Simulation summary

crystal & case & method & remark & onset of the O K-edge absorption (where the cross-section reaches 0.25 Mb) [eV] & centroid of the O K-edge absorption (over 528 to 548 eV) [eV] & peak energy of the O K-edge absorption (1st of 3 peaks) [eV] & peak energy of the O K-edge absorption (2nd of 3 peaks) [eV] & peak energy of the O K-edge absorption (3rd of 3 peaks) [eV] \\
\hline
amorphous InGaZnO4 of low density (5.24 g/cm³) & O atom (neighbours Ga at 1.82 Å (which has 4 O), Ga at 1.91 Å (4 O), Ga at 1.92 Å (4 O); 1.84 Å from the defect) at an O vacancy (charge +2; the missing O was bonded to 1 In and 2 Ga; nearest metals Ga at 1.9 Å, Ga at 2.2 Å, In at 2.7 Å, Ga at 3.2 Å and Zn at 3.5 Å), 1 eV broadening, energy scale calibrated to ZnO's measured peak & r2SCAN with half a core hole & such values missed their lab check; a learned potential made the glass & 532.43 & 539.52 & 535.1 & 538.9 & 542.6 \\
amorphous In-Ga-Zn-O (In:Ga:Zn = 4:1:1) & O atom (neighbours In at 2.19 Å (which has 5 O), In at 2.25 Å (5 O), In at 2.29 Å (5 O), In at 2.32 Å (6 O); 1.68 Å from the defect) at an O vacancy (charge +2; the missing O was bonded to 4 In; nearest metals In at 2.0 Å, In at 2.3 Å, In at 2.5 Å, In at 2.6 Å and In at 3.1 Å), broadened by 1 eV, energy scale aligned to the experimental peak of ZnO & r2SCAN with half a core hole & such values missed their lab check; a learned potential made the glass; includes a lasting rearrangement of the glass & 531.08 & 537.96 & 533.5 & 538.5 & 543.3 \\